{"compound": "PbCdSTe", "space_group": "R3m", "system": "+1.5% isotropic strain within the (0001) plane", "method": "GGA-PBEsol", "strain energy [meV per atom]": 2.963, "mean biaxial stress (tension positive) [GPa]": 1.226}
{"compound": "BaAl2ZrO6", "space_group": "P21/c", "system": "+2.4% isotropic strain within the (001) plane", "method": "r²SCAN", "strain energy [meV per atom]": 8.456, "mean biaxial stress (tension positive) [GPa]": 4.258}
{"compound": "In6P3AsSb2", "space_group": "P3m1", "system": "[0001] axis strained uniaxially by +2%", "method": "r²SCAN", "strain energy [meV per atom]": 3.400, "uniaxial stress (+ tensile, − compressive) [GPa]": 1.869}
{"compound": "B3 beryllium telluride", "system": "+0.8% isotropic strain within the (111) plane", "method": "GFN1-xTB (tight binding)", "strain energy [meV per atom]": 1.792, "mean biaxial stress (tension positive) [GPa]": 1.644}
{"compound": "magnesium fluorozirconate", "space_group": "P4/mmm", "system": "+0.8% isotropic strain within the (001) plane", "method": "OFR2", "strain energy [meV per atom]": 1.239, "mean biaxial stress (tension positive) [GPa]": 2.002}
{"compound": "trichromium dicarbide", "space_group": "Cmcm", "system": "+3% isotropic strain within the (001) plane", "method": "PET-MAD-S 1.6 (machine-learned potential)", "strain energy [meV per atom]": 23.53, "mean biaxial stress (tension positive) [GPa]": 13.84}
{"compound": "MgCd4O5", "space_group": "I4/m", "system": "-2% uniaxial strain along [100]", "method": "MACE-MPA-0 (machine-learned potential)", "strain energy [meV per atom]": 2.043, "uniaxial stress (+ tensile, − compressive) [GPa]": -2.602}
{"compound": "Ba3Ni2O6", "space_group": "I4/mmm", "system": "under biaxial strain of -2.4% in the (100) plane, other dimensions fixed", "method": "GGA-PBEsol", "remark": "doubtful: two programs disagree under PBEsol", "strain energy [meV per atom]": 14.15}
{"compound": "BeCdZnSe3", "space_group": "Imm2", "system": "[010] axis strained uniaxially by -2.4%", "method": "mBEEF", "strain energy [meV per atom]": 4.278, "uniaxial stress (+ tensile, − compressive) [GPa]": -2.496}
{"compound": "t-lanthanum orthovanadate", "system": "[100] axis strained uniaxially by +1%", "method": "r²SCAN", "strain energy [meV per atom]": 0.702, "uniaxial stress (+ tensile, − compressive) [GPa]": 1.759}
{"compound": "NaTiSe4", "space_group": "P21/c", "system": "+2% biaxial strain in the (010) plane", "method": "GGA-PBEsol", "strain energy [meV per atom]": 3.192, "mean biaxial stress (tension positive) [GPa]": 1.066}
{"compound": "PtIn2GeO6", "space_group": "R3", "system": "[0001] axis strained uniaxially by +3.6%", "method": "vdW-DF2", "strain energy [meV per atom]": 3.861, "uniaxial stress (+ tensile, − compressive) [GPa]": 2.635}
{"compound": "4H-metallic silver", "space_group": "P63/mmc", "system": "[0001] axis strained uniaxially by -1%", "method": "EAM (force field)", "strain energy [meV per atom]": 0.782, "uniaxial stress (+ tensile, − compressive) [GPa]": -1.465}
{"compound": "HfZrSi4C6", "space_group": "Cm", "system": "under biaxial strain of +2% in the (001) plane, other dimensions fixed", "method": "r²SCAN", "remark": "doubtful: two programs disagree under PBEsol", "strain energy [meV per atom]": 13.20}
{"compound": "B5P2Bi2Sb", "space_group": "R3m", "system": "-2.4% isotropic strain within the (11-20) plane", "method": "PET-OMat-S (machine-learned potential)", "strain energy [meV per atom]": 15.21, "mean biaxial stress (tension positive) [GPa]": -6.298}
{"compound": "Pt5Cu", "space_group": "P-62m", "system": "[0001], [1-100] shear strain component = +3.6%", "method": "MEAM (force field)", "strain energy [meV per atom]": 3.210, "shear stress τ [GPa]": 1.944}